Compound & Symmetry & System & Functional & Theoretical bandgap energy [eV] & experiment \\
\hline
Co-Rh-Fe-Ga compound Co$_{3}$RhFe$_{2}$Ga$_{2}$ & Fmmm & - & HISS & 0.00 & - \\
CuGaSeS & Cc & - & B3LYP & 2.00 & CuGaSeS (I-42d): optical gap 1.92 eV (temperature not clearly stated, probably 77 K, absorption) \\
La-Pt-Zn compound LaPt$_{3}$Zn$_{2}$ & P6/mmm & - & HSEsol & 0.00 & - \\
Ba$_{2}$SiO$_{4}$ & Fddd & using the Sr$_{2}$SiO$_{4}$ cell parameters & TASK & 6.42 & - \\